intermediate in the aqueous cleavage of the Ga-Sb bond of Ga(OH)2(H2O)-SbH2 (a cluster model of GaSb) by water, 3 further explicit waters, in pure water, hydrolysis; at this point: with the bond whole and no new group other than water on the metal; ωB97M-V/SMD//B3LYP-D4; Ga-Sb WBO (bond to leaving group): 0.65; IAO net charge q(Ga) of the central atom: 1.16 e; leaving Sb atom charge (IAO): 0.64 e